{"compound": "clean ruthenium (0001) surface", "system": "HfCl4 adsorbed on a full inhibitor layer of 1-hexene (bound by BuCHCH2 → C6H11* + ½ H2; 4.4 per nm²), slab cell with a surface area of 1.57 nm²", "method": "transition-state theory on optB88-vdW//r²SCAN+rVV10", "remark": "not checked against measurements; with estimated vibrations", "Arrhenius activation energy of molecular desorption at 250 °C [eV]": 0.56, "common logarithm of k_des in s⁻¹ for the molecularly adsorbed species leaving intact at 150 °C": 9.7, "common logarithm of k_des in s⁻¹ for the molecularly adsorbed species leaving intact at 250 °C": 11.0, "common logarithm of k_des in s⁻¹ for the molecularly adsorbed species leaving intact at 350 °C": 11.9}
{"compound": "amorphous HfO2 surface bearing 6.7 OH groups per nm²", "system": "B2H6 adsorbed, slab cell with a surface area of 1.19 nm²", "method": "transition-state theory on r²SCAN+rVV10", "remark": "not checked against measurements; one patch of a glass that a learned potential made", "Arrhenius activation energy of molecular desorption at 250 °C [eV]": 0.46, "log10 of the pre-exponential factor for molecular desorption in s⁻¹ at 250 °C": 15.3, "common logarithm of k_des in s⁻¹ for the molecularly adsorbed species leaving intact at 150 °C": 9.8, "common logarithm of k_des in s⁻¹ for the molecularly adsorbed species leaving intact at 250 °C": 10.8, "common logarithm of k_des in s⁻¹ for the molecularly adsorbed species leaving intact at 350 °C": 11.5, "common logarithm of k_des in s⁻¹ for the molecularly adsorbed species leaving intact at 450 °C": 12.0}
{"compound": "pristine TiN(100)", "system": "Mo(CO)6 adsorbed on a full inhibitor layer of pyridine (bound by pyridine → C5H4N* + ½ H2; 4.5 per nm²), less one molecule per cell,, slab cell with a surface area of 1.78 nm²", "method": "transition-state theory on optB88-vdW//r²SCAN+rVV10", "remark": "not checked against measurements; its electronic state is in doubt; with estimated vibrations", "Arrhenius activation energy of molecular desorption at 250 °C [eV]": 0.55, "common logarithm of k_des in s⁻¹ for the molecularly adsorbed species leaving intact at 150 °C": 9.8, "common logarithm of k_des in s⁻¹ for the molecularly adsorbed species leaving intact at 250 °C": 11.1, "common logarithm of k_des in s⁻¹ for the molecularly adsorbed species leaving intact at 350 °C": 11.9}
{"compound": "tungsten (110) surface with an ordered (2×1) oxygen adlayer in three-fold hollows at half-monolayer coverage", "system": "MoCl5 adsorbed on a full inhibitor layer of aniline (bound by aniline → C6H6N* + ½ H2; 3.5 per nm²), less one molecule per cell,, slab cell with a surface area of 1.70 nm²", "method": "transition-state theory on optB88-vdW//r²SCAN+rVV10", "remark": "not checked against measurements; with estimated vibrations", "Arrhenius activation energy of molecular desorption at 400 °C [eV]": 2.04, "common logarithm of k_des in s⁻¹ for the molecularly adsorbed species leaving intact at 250 °C": -2.1, "common logarithm of k_des in s⁻¹ for the molecularly adsorbed species leaving intact at 400 °C": 2.3, "common logarithm of k_des in s⁻¹ for the molecularly adsorbed species leaving intact at 550 °C": 5.1}
{"compound": "methylated amorphous SiO2 (a model of SiOCH), with 2.8 Si-CH3 and 1.4 OH per nm², carrying the product of O-H* + Ru(EtCp)(NC4H4) → O-Ru(EtCp)* + pyrrole", "system": "H2 adsorbed, slab cell with a surface area of 1.45 nm²", "method": "transition-state theory on rev-vdW-DF2//r²SCAN+rVV10", "remark": "not checked against measurements; one patch of a glass that a learned potential made; the reference surface relaxed to a lower form; the slab may have a lower form", "Arrhenius activation energy of molecular desorption at 250 °C [eV]": 0.37, "common logarithm of k_des in s⁻¹ for the molecularly adsorbed species leaving intact at 150 °C": 10.8, "common logarithm of k_des in s⁻¹ for the molecularly adsorbed species leaving intact at 250 °C": 11.7, "common logarithm of k_des in s⁻¹ for the molecularly adsorbed species leaving intact at 350 °C": 12.2, "common logarithm of k_des in s⁻¹ for the molecularly adsorbed species leaving intact at 450 °C": 12.6}